compound; case; method; formation energy E_f [eV]
gallium(III) phosphide; neutral interstitial gallium (Gaᵢ), supercell size: 32 atoms, chemical potential limit: P-rich; DFT (PBE); 4.62